Within r2SCAN + T-matrix and Boltzmann transport, magnesium at an interstitial site (Mg_i) in wurtzite AlN (P63mc, #186) (uncharged defects, mean over crystal directions) (remark: this method missed its lab check) is found to have a threshold defect concentration (lowering the lattice thermal conductivity at 300 K by 10%) of 2.9e+18 cm⁻³ and a threshold defect concentration (lowering the lattice thermal conductivity at 300 K by 50%) of 4.2e+19 cm⁻³.
The band of the Si-N stretch of NH2 bonded to Si (2 modes per cell) at the reacting site after the step N-H* + HfCl4 → N-HfCl3* + HCl on fully passivated Si(100)-2×1 with one NH2 on each dimer atom along one side of the row and one H on each along the other (in-plane cell area of 1.2 nm²) was studied in rev-vdW-DF2 (remark: the product may have lower forms), where its mean length of the stretching bonds equals 1.761 Å.
Randomly placed W atoms on Ta sites in Ta (Im-3m) (6.0 per 100 lattice sites) was studied in PBEsol, where its typical distance from W to the nearest W equals 3.55 Å, its typical distance from W to the nearest Ta equals 2.77 Å and its typical distance from Ta to the nearest Ta equals 2.82 Å.
Tungsten at the lanthanum position (W_La) in cubic La2O3 (Wyckoff position 24d, coordinated by 6 O at an average distance of 2.45 Å) was studied in DD-RSH-CAM (remark: a further charge may be stable), where its highest stable charge equals 3 e.
the reaction 2 Ru(Me-amd)2(CO)2(g) + 3/2 Si2H6(g) → Ru2Si3(s) + 4 CH3NCCH2(g) + 4 HCN(g) + 4 CO(g) + 21/2 H2(g) (Me-amd: N,N'-dimethylacetamidinate) was studied in rev-vdW-DF2 (remark: this method missed its lab check, putting depositions too far uphill), where its electronic reaction energy equals 14.21 eV, its reaction free energy with each gas at 1 bar (200 °C) equals -0.59 eV, its reaction free energy with each gas at 1 bar (300 °C) equals -3.18 eV and its reaction free energy with each gas at 1 bar (400 °C) equals -5.79 eV.
An O atom (bonded to 2 Ga and 1 Zn at 1.82 to 1.95 Å) in gallium zinc oxide (amorphous, 2 Ga per 1 Zn) (defect-free, melt-quenched sample 6) was studied in HSE06 on r2SCAN geometries (remark: such values missed their lab check; a learned potential made the glass), where its quadrupole coupling C_Q of ¹⁷O equals 5.01 MHz.
Within r2SCAN, substitutional titanium on an nickel site in a-Ni55W45 (site-averaged) (remark: this method missed its lab check; a learned potential made the glass; only 1 site gave a value; sites were chosen for an easy hop of the host's atom) is found to have an activation energy of the vacancy hop relative to Ni's own (barrier difference less binding) of -0.77 eV.
the reaction cyclo[CH(CH2CH3)CH2CH2CH2CH2]* → cyclo[C(CH2CH3)CH2CH2CH2CH2]* + H* on Al-terminated NiAl(100) was studied in rev-vdW-DF2 (remark: further bonds break past the saddle), where its C-H distance in the transition state (breaking bond) equals 2.20 Å, its magnitude of the transition state's imaginary frequency (rigid slab) equals 43 cm-1, its net Bader charge on the adsorbate in the transition state equals -0.74 e and its zero-point correction to the forward barrier equals -0.25 eV.
Bismuth diffusion via vacancies in RuAl (Pm-3m, #221) (at a Ru lattice site with a paired Ru vacancy, rich limits bounded by the pure elements or by spontaneously forming vacancies, no competing compounds included) was studied in r2SCAN (remark: this method missed its lab check; may not be converged with the cell's size; an upper bound; diffusion in real samples may be far faster), where its activation energy of diffusion with equilibrium vacancies (Ru-rich) equals 3.92 eV and its activation energy of diffusion with equilibrium vacancies (Al-rich) equals 2.49 eV.
An O atom (bonded to 1 H at 1.00 Å, 2 Zn at 2.04 to 2.05 Å and 1 In at 2.14 Å; bonded to the added H; 2.2 Å into the amorphous InGaZn4O7 from the interface) at an O vacancy with added 2 H (charge +4; 2.0 Å into the amorphous InGaZn4O7 from the interface) in a stack of a-HfO2/a-InGaZn4O7 stack was studied in PBEsol ΔSCF on HSE06 geometries (remark: atoms' shifts narrowly missed their lab check; one small model of the interface; includes a wider rearrangement of the stack; the passivant doesn't stay bonded at the defect), where its core-level O 1s binding-energy shift (relative to the mean line inside the amorphous InGaZn4O7 without the defect) equals 1.79 eV, its initial-state part of the O 1s shift (relative to the mean line inside the amorphous InGaZn4O7 without the defect) equals 1.22 eV and its final-state (screening) part of the O 1s shift (relative to the mean line inside the amorphous InGaZn4O7 without the defect) equals 0.57 eV.
Within PW6B95-D3(BJ)//ωB97X-D3(BJ), the gas-phase protolysis Ti(CH3)2Cp2 + HCl → Ti(CH3)2CpCl + CpH (remark: the same calculation in ωB97M-V missed its lab check on activation energies; a lower saddle may exist) is found to have an activation enthalpy at 298 K (from separated reactants, singlet path) of 129.3 kJ/mol.
the reaction Hf(CH2)(CH3)Cp2* → Hf(CH3)Cp2* + CH2* on Hf/N-terminated HfN(100) was studied in harmonic transition-state theory on optB88-vdW//rev-vdW-DF2 (remark: the same calculation in rev-vdW-DF2 missed its lab check on barriers), where its log10 of the forward rate constant in s⁻¹ (200 °C) equals -0.2, its log10 of the forward rate constant in s⁻¹ (300 °C) equals 1.9, its log10 of the forward rate constant in s⁻¹ (400 °C) equals 3.3 and its log10 of the backward rate constant in s⁻¹ (300 °C, per site at unit coverages) equals 5.9.